ScAl₃ [Pm3̄m], interstitial Cl (Clᵢ) diffusion, under 1 bar of Cl2, as if the solution stayed dilute and no compound formed | r2SCAN+rVV10 + harmonic transition-state theory on rescaled r2SCAN geometries and vibrations (remark: not checked against measurements) | common logarithm of the permeability coefficient in atoms per metre per second at 100 °C -32.6 | common logarithm of the permeability coefficient in atoms per metre per second at 400 °C -10.0 | common logarithm of the permeability coefficient in atoms per metre per second at 800 °C 0.5
wurtzite Al0.67Sc0.33N with Ga on 8.33% of the cation sites, (0001) film at -1% biaxial strain, one quasi-random Al28Sc16Ga4N48 cell, lowest unconstrained path found for polarization reversal in 48 formula units | r2SCAN+rVV10 | transition-state cell volume normalised by the number of cation sites 23.35 Å3 | c/a ratio at the transition state 1.595 | calculated VBM–CBM gap (at the transition state) 3.37 eV
amorphous Al₂O₃ surface with an OH density of 7.2 nm⁻², reaction O-H* + HfCp2Me2 → O-Hf(C5H5)2Me* + CH4 (HfCp2Me2 = bis(cyclopentadienyl)dimethylhafnium), 1.11 nm² cell | rev-vdW-DF2//r2SCAN+rVV10 (remark: r2SCAN+rVV10 missed its lab check on barriers; includes a surface proton's move; one patch of a glass that a learned potential made; the slab has a lower form) | activation energy from the adsorbed state 0.22 eV
SiH₄(ads) on clean Pt(111), coverage 0.94 per nm², reacted: split into SiH (on Pt) and 3 × H (on Pt), 3 Si-H bonds opened | r2SCAN+rVV10 | net Bader charge on the adsorbate's original atoms 1.46 e | ΔΦ -0.51 eV